First-principles data

Al0.25Hf0.75B2 (space group P6/mmm), randomly substituted solid solution / r²SCAN / formation energy: -0.8 eV atom⁻¹
In7AlSb8 (space group F-43m), (100) surface, ending in half a plane of In over 4 Sb, from the bulk band edges / HSE / ionization energy: 4.6 eV
LaCuIn (0001) (space group P-62m), top layer La3Cu, then Cu2In3 / r²SCAN / work function Φ: 2.8 eV
WS1.256O0.744 (space group R3m), randomly substituted solid solution / HSE / computed E_gap: 1.8 eV
Mn2Au5 (100) (space group C2/m), top layer Au, then Au and Mn / r²SCAN / vertical relaxation of surface gold (negative towards the centre of the slab): -0.25 Å
Mg2CdSe3 (space group Cc), Li replacing Mg, 4a site (0, 0.08, 0), most favorable growth conditions for the defect / r2SCAN+rVV10 with HSE06 band edges / formation energy (E_F = E_g/2): 0.37 eV
BiPaS4 (space group C2/m) / r2SCAN+rVV10 / energy per unit area required to peel a layer from the bulk: 15.1 meV/Å^2 / exfoliation energy E_exf: 71 meV atom⁻¹ / exfoliation energy relative to a lower-energy bulk stacking: 15.4 meV/Å^2
aragonite-type PrBO3, Cl replacing O, 4c (0.1, 0.25, 0.57) / r2SCAN with HSE06 band edges / full width at half maximum of the emission band at room temperature for hole capture at charge -1: 1.01 eV
Ba2Rh2In3 (20-1) (space group C2/m), top layer Ba, then In / r²SCAN / vertical relaxation of surface barium (negative towards the centre of the slab): -0.29 Å
BaHf2O5 (space group C2/m), O vacancy defect, 4i site at (0.3, 0, 0.62), under the growth conditions most favorable for the defect / r2SCAN with HSE06 band edges (remark: further charges may be stable) / formation energy (E_F = E_g/2): -1.47 eV
Mg3TeSe2 (space group Cc), F replacing Te / r2SCAN+rVV10 with HSE06 band edges / no. of unpaired e⁻ (charge +1): 0.00 / no. of unpaired e⁻ (charge 0): 1 / no. of unpaired e⁻ (charge -1): 0.00
glaserite-type K3HoV2O8 (01-12), top layer O, then KO, from the bulk band edges / HSE (remark: 4f levels left out) / E_vac − E_CBM: 2.5 eV
beta-SiC, Na replacing Si, growth conditions most conducive to defect formation / r2SCAN with HSE06 band edges (remark: further charges may be stable) / formation energy (E_F = E_g/2): 6.32 eV
Au(SeO3)Cl (space group P-1), interstitial Au / r2SCAN+rVV10 with HSE06 band edges (remark: further charges may be stable) / no. of unpaired e⁻ (charge +2): 1 / no. of unpaired e⁻ (charge +1): 0.00 / no. of unpaired e⁻ (charge 0): 1
BaAg2SnSe2S2 (10-1) (space group C2), top layer SeS, then Ag, from the bulk band edges / r2SCAN+rVV10 / E_vac − E_CBM: 4.2 eV
Nb4WMo3 (001) (space group P4/mmm), top layer Mo, then Nb, Mo, Nb and Mo and, on the other side, top layer Nb, then W / r²SCAN / γ_avg: 3.41 J m⁻² / average of the principal surface stresses (mean of both faces, tension positive): 1.9 N/m
Sc2GeO5 (001) (space group C2/c), top layer half a layer of O, then GeO, Sc, half a layer of O and O / r²SCAN / E_SS − E_V (filled surface states): 0.46 eV / E_CBM − E_SS (lowest unoccupied surface state): 0.12 eV / scalar surface stress ½ Tr f (positive if tensile): 0.4 N/m
NbSeCl3 (space group P2/c), Cl vacancy defect, Wyckoff site 4g, x = 0.36, y = 0.29, z = 0.07 / r2SCAN+rVV10 with HSE06 band edges / no. of unpaired e⁻ (charge +1): 0.00 / no. of unpaired e⁻ (charge 0): 1
CuHgInTe3 (space group Cm), (100) surface, ending in In over Te / r2SCAN+rVV10 / work function Φ: 3.6 eV
Y2(CO3)3 (111) (space group I2_13), top layer 3 O, then 3 O, 3 O and 3 C, from the bulk band edges / HSE / ionization energy: 9.0 eV
Cu2Al2SeS3 (space group C2) / r²SCAN / formation energy: -0.9 eV atom⁻¹
Ta3Pd2 (103) (space group I4/mmm), top layer Ta, then Ta and Pd / r²SCAN / work function Φ: 3.9 eV
orpiment (As2S3), Pr replacing As, Wyck. 4e, frac. coords 0.1 0.31 0.23, defect's lowest-energy growth limit / r2SCAN+rVV10 with HSE06 band edges (remark: further charges may be stable) / ΔE_f(q = +2) with the Fermi energy at the VBM: -0.24 eV / ΔE_f(q = 0) with the Fermi energy at the VBM: 1.22 eV / ΔE_f(q = -1) with the Fermi energy at the VBM: 3.50 eV
β-Si3N4, O(i) diffusion, q=0 / HSE (remark: this method missed its lab check) / migration barrier along [0 0 1]: 1.34 eV
luzonite Ga3AlAs4 (space group P-43m), Ga vacancy defect, growth conditions most conducive to defect formation / r2SCAN with HSE06 band edges (remark: further charges may be stable) / ΔE_f(q = -3) with the Fermi energy at the VBM: 5.02 eV
TmCuGe (10-12) (space group P6_3/mmc), top layer CuGe, then 2 Tm / r²SCAN / scalar surface stress ½ Tr f (positive if tensile): 1.4 N/m
olivine Mg2GeO4, Sb replacing Ge / HSE / donor level (0/+) above E_v: 3.62 eV / donor ionization energy (0/+): 1.85 eV / acceptor ionization energy (−/0): 4.35 eV / acceptor level (−/0) below E_c: 1.12 eV
zircon-type HfSiO4, He(i) diffusion, q=0 / r²SCAN / migration barrier along [0 0 1]: 0.06 eV / E_m (3D, upper bound): 0.44 eV
In2S3 (space group R-3c), S on In's site / r2SCAN with HSE06 band edges (remark: further charges may be stable) / transition level (−/+) above E_v: 1.28 eV / transition level (−/+) below E_c: 0.11 eV
RbInP2O7 (001) (space group P2_1/c), top layer half a layer of O, then O, from the bulk band edges / r²SCAN / E_vac − E_CBM: 2.8 eV
Pd5Ge (space group C2/m), (001) surface, ending in 2 Pd over Pd and, on the other side, ending in Pd over Ge / r²SCAN / γ_avg: 1.51 J m⁻² / average of the principal surface stresses (mean of both faces, tension positive): 1.1 N/m
Ca2Zn3Ga4Ge (112) (space group P-4m2), top layer ZnGa, then Ca2ZnGa2Ge / r²SCAN / γ_surf: 0.8 J m⁻²